Calculations on the etch step (*N)2(*NH)SiCl + HF(g) + HF(g) → (*N)2SiClF + *NH2 + HF(g) (HF breaking the Si-N back bond (to *NH), with a second HF as the proton's relay) on β-phase Si₃N₄ (0001) surface functionalized with chlorine at 6.0 atoms/nm² and NH at 6.0 groups/nm² (periodic slab with a lateral area of 1.50 nm²) with r²SCAN+rVV10 (remark: not checked against measurements; the path runs on past a lower adduct) yield a ΔE_rxn with reactants and products at infinite separation of 1.29 eV, a reaction energy from separated reactants to adsorbed products of 0.98 eV and an energy required to desorb the volatile reaction product of 0.32 eV.